DFT results

Crystal  Symmetry  System  Theory  Result
Nb-Ni-Pt compound NbNiPt  C2/c  -  DFT (PBEsol)  density of states within about 0.2 eV of the Fermi energy 0.698 states/eV per atom
SnGe2C  R3m  (0001) in-plane biaxial strain of +2%, no out-of-plane cell relaxation  r2SCAN meta-GGA  density of states within about 0.2 eV of the Fermi energy 0.049 states/eV per atom; strain energy 10.82 meV atom⁻¹; mean in-plane normal stress in the tension-positive convention 4.247 GPa
α′-Ag3In  Pm-3m  -  OFR2  density of states within about 0.2 eV of the Fermi energy 0.296 states/eV per atom; average Fermi velocity 12.28 10⁵ m/s
Hf-Mo-Ga compound HfMoGa  I4mm  -  DFT-LDA  density of states within about 0.2 eV of the Fermi energy 0.952 states/eV per atom; average Fermi velocity 2.587 10⁵ m/s